DFT results

InGaZnO₄ (amorphous, low density, 5.53 g/cm³), O atom (bonded to 1 In and 2 Ga; to 1 In and 3 Ga without the defect; 3.57 Å from the defect) at interstitial H (charge -1; as H on metal; nearest metals In at 1.9 Å, In at 2.3 Å, Ga at 3.2 Å, In at 3.2 Å and In at 3.3 Å); DFT-r2SCAN (remark: not checked against measurements; a learned potential made the glass; usually not the lowest form at this charge; without the cell's charged background, about 0.2 eV higher per unit of positive charge; with the core hole its sign may differ); O 1s binding energy shift without final-state effects, relative to the O average in the defect-free film 0.00 eV; change in the atom's initial-state O 1s binding energy on introducing the defect -0.14 eV